Calculated properties

1. wurtzite GaN (space group P63mc), Cd on Ga's site next to Mn on Ga's site, charge -1, spin 2, about Cs symmetry, nucleus: Ga with 4 N at 1.92 to 1.96 Å, 3.2 Å from the atom with the most spin, mean of 2 alike: DFT-HSE06 e²qQ/h for ⁶⁹Ga -4.82 MHz, EFG asymmetry (V_xx − V_yy)/V_zz 0.40, net spin within the atom's Voronoi cell 0.011 electrons, spin-up minus spin-down s occupation in the atom's PAW sphere 0.003 electrons, p-orbital spin population in the atom's PAW sphere 0.005 electrons, d-projected spin magnetization within the atom's PAW sphere 0.003 electrons